1. chalcopyrite CdGeAs2 in I-42d, Y substituting for Cd, 1 in 10: PBEsol substitutional energy -0.71 eV
2. vanadium aluminium carbide MAX phase in P63/mmc, no. 194, S_C defect, 1 in 8: SevenNet-l3i5 (machine-learned potential) substitutional energy 1.00 eV